Calculated properties

With RPBE, we obtain for silver on the Al sublattice at the Σ3 (111)[1-10] symmetric tilt grain boundary in RuAl with the CsCl structure (GB solute coverage = 1.62 atoms nm⁻²) (remark: not checked against measurements) a segregation energy from the same sort of site in bulk RuAl (negative if bound) (most stable site) of -1.20 eV. With r²SCAN-D4/SMD//B3LYP-D4, we obtain for aqueous Ta-O scission with H<sub>3</sub>PO<sub>4</sub> as the etching species (TaO(OH)<sub>2</sub>-OTaO(OH)<sub>2</sub> cluster for Ta<sub>2</sub>O<sub>5</sub>) (1 further explicit water, 1 mol/L etchant, metal-first pathway (the new group binds the metal first)) (remark: this method missed its lab check; includes the metal's uptake of water; the metal may hold too few waters; forms with a further bridge, which can be much lower, were left out) a Gibbs energy of the reactant complex relative to the separated reactants (25 °C) of -41.1 kJ/mol, a Gibbs energy of the first intermediate relative to the separated reactants (with the bond whole and a new group other than water on the metal, 25 °C) of -82.4 kJ/mol, a Gibbs energy of the second transition state relative to the separated reactants (Ta-O forms and H transfer, 25 °C) of -77.5 kJ/mol, a Gibbs energy of the second intermediate relative to the separated reactants (with the bond whole and a new group other than water on the metal, 25 °C) of -95.6 kJ/mol, a Gibbs energy of the third transition state relative to the separated reactants (Ta-O breaks, 25 °C) of -35.7 kJ/mol and a Gibbs energy of the product complex relative to the separated reactants (25 °C) of -48.2 kJ/mol. With RPBE//r²SCAN+rVV10, we obtain for the reaction Y(HCOO)2* + F* + HCOOH(g) → Y(HCOO)3* + HF(g) at a top Y atom (originally bonded to 3 O and 3 F) on fluorinated bixbyite Y<sub>2</sub>O<sub>3</sub>(111), F areal density 3.1 × 10¹⁴ cm⁻² (1.94 nm² surface cell) (remark: not checked against measurements; a state may be metastable) a reaction energy of the ligand's uptake of 0.57 eV. With HSE06 on r²SCAN geometries, we obtain for an O atom (bonded to 3 In and 1 Zn at 2.02 to 2.22 Å) in amorphous indium zinc oxide with an atomic In:Zn ratio of 2:1 (pristine structure from quench run 5) (remark: such values missed their lab check; a learned potential made the glass; the sign means little, as η is near 1) a quadrupole coupling C_Q of ¹⁷O of 1.77 MHz. Calculations on the band of the Si-H stretch of SiH bonded to three Si (mixed with the As-H stretch of AsH2 bonded to Si; 3 modes per cell) at the reacting site after the step AsH3(g) → AsH2* + H* (at two bonded surface atoms (bare Si and bare Si)) on otherwise H-covered Si(110) (1.3 nm² cell) with DFT (PBEsol) (remark: not checked against measurements; the product may have lower forms; rough, from few k-points) yield an infrared intensity (per cell, summed over both in-plane directions) of 150 km/mol. Calculations on the reaction O-H* + SiH3Me → O-SiH2Me* + H2 (first ligand exchange) on OH-terminated α-cristobalite SiO<sub>2</sub>(101) with 4.9 OH nm⁻² as single silanols (1.63 nm² supercell) with HSE06-D3(BJ)//r²SCAN+rVV10 yield a lowest unoccupied level of the slab (after the step, with any gaseous product gone, relative to vacuum) of -1.16 eV. Calculations on the Ta monomer at an A step (square microfacet) on Os(0001) with transition-state theory on r²SCAN+rVV10 (remark: this method missed its lab check on barriers) yield a rate per path of hopping along the step's foot (25 °C) of 1.1e-08 s⁻¹, a rate per path of hopping along the step's foot (100 °C) of 0.00014 s⁻¹, a rate per path of hopping along the step's foot (250 °C) of 7.0 s⁻¹ and a rate per path of hopping along the step's foot (400 °C) of 2800 s⁻¹. Calculations on Mg substituting for In adjacent to Si substituting for In in ZB InP (charge 0, Cs symmetry, atom: the defect's Mg, with 4 P as neighbours) with r2SCAN meta-GGA (remark: further local modes may be missing) yield an on-site force constant (stiffest axis, with all other atoms held) of 7.08 eV/Å², an on-site force constant (middle axis, with all other atoms held) of 6.43 eV/Å² and an on-site force constant (softest axis, with all other atoms held) of 5.63 eV/Å². Calculations on N on O's site next to Ti on Mg's site in MgO [Fm-3m] (charge +1, C4v symmetry, local vibrational mode: the only one, mainly a stretch of Ti-N) with r2SCAN meta-GGA yield a share of the mode's kinetic energy (on the defect's N) of 0.74, a share of the mode's kinetic energy (on a Ti 1.81 Å from the defect's N) of 0.14 and an angle of the motion from a ⟨100⟩ direction (for the defect's N) of 0 degrees. Calculations on the third transition state in the aqueous cleavage of the Sc-O bond of Sc(OH)2(H2O)-OSi(OH)3 (a cluster model of a silicate of Sc) by H3PO4 (3 further explicit waters, etchant at 1 mol/L, a path on which the metal first binds the new group; at this point: Sc-O breaks) with ωB97M-V/SMD//B3LYP-D4 yield a Sc-O Wiberg bond order (bond to the leaving group) of 0.06, an intrinsic atomic orbital charge on the central Sc of 1.41 e and an intrinsic atomic orbital charge on the leaving O of -0.91 e. With CCSD(T) with measured sublimation enthalpies, we obtain for the reaction Ni(CH2CHCH2)Cp(g) + 3 CH3CH(CH3)OH(g) → Ni(s) + 3 CH3C(CH3)O(g) + 8/3 CH3CHCH2(g) a reaction enthalpy at 298 K of 0.29 eV. Calculations on an O atom (bonded to 1 Ga and 2 Zn; 2.81 Å from the defect) at an O vacancy holding two H (charge +2; as one H on metal and a hydroxyl; the missing O was bonded to 1 Ga and 2 Zn; nearest metals Ga at 1.7 Å, Zn at 2.1 Å, Zn at 2.1 Å, Zn at 2.9 Å and Zn at 3.8 Å) in amorphous gallium zinc oxide with an atomic Ga:Zn ratio of 1:1 with r2SCAN meta-GGA (remark: not checked against measurements; a learned potential made the glass; without the cell's charged background, about 0.2 eV higher per unit of positive charge; with the core hole its sign may differ) yield an initial-state O 1s binding-energy shift (relative to its element's mean in the defect-free film) of -0.32 eV and an initial-state O 1s binding-energy shift (relative to the same atom without the defect) of 0.63 eV. With HSE06 on r²SCAN geometries, we obtain for an In atom (with a share of the trapped electrons; neighbours O at 2.06, 2.22, 2.22 and 2.25 Å; nearest metal In at 2.84 Å; 2.06 Å from the defect) at an O vacancy with one H 2.9 Å away (charge -1; as H on metal; the missing O was bonded to 2 Ga and 1 Zn; the metals nearest to the vacant site are In at 2.1 Å, In at 2.1 Å, Zn at 2.2 Å, Zn at 3.3 Å and Ga at 3.4 Å) in amorphous In-Ga-Zn oxide (In:Ga:Zn = 2:1:2) (remark: such values missed their lab check, which had only other elements; a learned potential made the glass; it may ionize in a larger cell; metals trap two of the electrons, and in HSE06 such forms are almost never as stable as charge +1; includes a lasting rearrangement of the glass) a quadrupole coupling C_Q of ¹¹⁵In of -209 MHz and a field-gradient asymmetry η of 0.37. With TASK on r²SCAN geometries, we obtain for SrTiO<sub>3</sub> in the cubic Pm-3m structure with 3.7% of the Ti atoms replaced by Mo (6.2×10²⁰ cm⁻³) (periodic array of neutral dopants, at the undoped r2SCAN lattice, site symmetry 4/mmm, no spin-orbit coupling) (remark: not checked against measurements; another form is close in energy, and other methods may prefer it; one dopant per cell can't show mixed charge states) a number of free carriers per dopant in the host's bands of 0.00. With HSE06 hybrid DFT, we obtain for Mn substituting for La in hexagonal La<sub>2</sub>O<sub>3</sub> (charge +1, spin 3/2, about Cs symmetry, nucleus: La with 7 O at 2.36 to 2.70 Å, 3.95 Å from the atom with the most spin, mean of 2 alike) (remark: this charge is never the stable one) a net spin on the atom (in its Voronoi cell) of 0.000 electrons and a net p spin on the atom (in its PAW sphere) of -0.001 electrons. With r²SCAN+rVV10, we obtain for the reaction Mg* + 2 F* + 2 PEt3(g) → Mg vacancy + MgF2(PEt3)2(g) at a top Mg atom (originally bonded to 5 F) on MgF<sub>2</sub>(110) slab (1.58 nm² surface cell) (remark: not checked against measurements) an overall reaction energy per atom removed of 4.01 eV.